trigonal Te [P3121] by PBEsol => incompressibility 37 GPa; vs experimental value: bulk modulus = 23 GPa (measurement temperature between 1 and 300 K)
potassium mercury bromide (KHgBr<sub>3</sub>) [#167] by PBE => volumetric mass density 4.678 g/cm3, avg. NN distance r<sub>NN</sub> 2.941 Å, cell length a 7.943 Å, cell parameter along the c axis 18.69 Å, average distance from the Hg site to its 6 nearest neighbors 2.851 Å
Hf<sub>2</sub>PtNiSn<sub>2</sub> intermetallic [#160] by PBEsol => mean atomic volume 19.6 Å3/atom
Cd3Zn3S5Se [Cm] by PBE => electron effective mass m* 0.14 mₑ
TaV<sub>2</sub> Laves phase [#227], ε_[001] = +0.75%, uniaxial by PBE => energy difference ΔE with respect to the unstrained lattice 0.286 meV atom⁻¹, tension-positive uniaxial stress 0.939 GPa
hexagonal K<sub>3</sub>Bi [#194] by LDA => elastic stiffness constant C<sub>33</sub> 28.80 GPa, elastic stiffness constant C<sub>44</sub> 5.07 GPa, isotropic Poisson ratio (VRH) 0.265, longitudinal wave speed c<sub>L</sub> in a polycrystal 2.633 km/s, S-wave velocity of the polycrystalline material 1.488 km/s, Debye temperature from elastic constants 142.4 K
Mg<sub>4</sub>SeTe<sub>3</sub> [#156], under biaxial strain of +0.75% in the (0001) plane by PET-OMat-S (machine-learned potential) => mean atomic volume 32.8 Å3/atom
TiVMnFe [P4mm] by LAK => calculated electronic band gap 0.00 eV
Mo<sub>2</sub>SeTe<sub>3</sub> [#156], under biaxial strain of -2.25% in the (0001) plane by PBE => electron effective mass m* 0.42 mₑ
Ba<sub>3</sub>PSb [#25] by PET-OMAD-S (machine-learned potential) => enthalpy of formation -0.82 eV atom⁻¹
NaLiTa2O6 [Cmmm] by HSE06@PBE => calculated electronic band gap 4.15 eV
magnesium zinc telluride (Mg<sub>3</sub>Zn<sub>5</sub>Te<sub>8</sub>) [#6] by PBEsol => electron effective mass m* 0.12 mₑ
elpasolite Cs<sub>2</sub>KScCl<sub>6</sub>, same cell size and shape as Cs<sub>2</sub>KHoCl<sub>6</sub> by PBEsol => avg. NN distance r<sub>NN</sub> 2.831 Å, average distance from the Sc site to its 6 nearest neighbors 2.489 Å
niobium vanadium nickel phosphide (NbV<sub>4</sub>Ni<sub>4</sub>P<sub>4</sub>) [#87] by PBE => net spin moment 0.00 μB per atom
GeSiO<sub>4</sub> [#14] by r²SCAN => min. Ge–1NN distance 1.858 Å, longest Ge bond length in the first coordination shell 1.888 Å
CrTaO4 [I41md], +3% biaxial strain in the (001) plane, other dimensions held by PBEsol => avg. NN distance r<sub>NN</sub> 1.968 Å, min. Cr–1NN distance 1.995 Å, longest Cr bond length in the first coordination shell 2.044 Å